Calculated properties

At the r²SCAN+rVV10 level, a (10-1)-oriented monoclinic CsRbO surface in P21/m shows a semilocal ionisation energy of 1.68 eV and a semilocal electron affinity of -0.22 eV.

According to r²SCAN, a (100)-oriented defect chalcopyrite ZnIn2Se4 surface (against: water) has a semilocal ionisation energy of 6.63 eV and a semilocal electron affinity of 5.10 eV.